Calculated properties

Within LDA on r2SCAN+rVV10 geometries, free-standing HfO2(111) (rhombohedral R3 parent phase, thickness of 5 cation layers) (indexed on a 5.1 × 5.1 × 5.1 Å cell, with 2 × (O replaced by 2 F) on each face per 44 Å² cell, faces named by its polarization as cut) (remark: not checked against measurements) is found to have an E(parent bulk) − E(monoclinic P21/c bulk) of 182.9 meV per cation.